Calculated properties

1. orthorhombic Pt4CuAgGa2 [Cmmm]: DFT-PBEsol (remark: doubtful: the cell and its end members may not have kept one structure) energy of mixing from Pt2CuGa and Pt2AgGa in the I4/mmm structure 10.47 meV/atom